Simulation summary

Task: estimate the HISS result for SiSe2 (silicon(IV) selenide) in P-3m1, no. 164 (remark: doubtful: it includes the strain energy of another functional's geometry).
Answer: energy relative to the C2221 structure 37.89 meV/atom